Q: What does PET-MAD-S 1.6+D3(BJ) (machine-learned potential) give for HfPtS₄ (C2/m)?
A: The bulk modulus K is 36 GPa.